Calculated properties

We ran HSE06 on a pair made of an As-on-Si substitution and an interstitial O atom in 4H-SiC (lowest formation energy configuration for each q) (remark: not checked against measurements) and found that its lowest eigenvalue of the elastic dipole tensor in charge state +1, with the Fermi level at the VBM (positive for lattice expansion) is 7.0 eV, its elastic dipole P_mid (intermediate eigenvalue, positive for outward expansion of the crystal), charge +1, E_F = VBM is 12.2 eV and its highest elastic dipole principal value for the defect with charge +1, Fermi level at the top of the valence band (expansion positive) is 31.9 eV.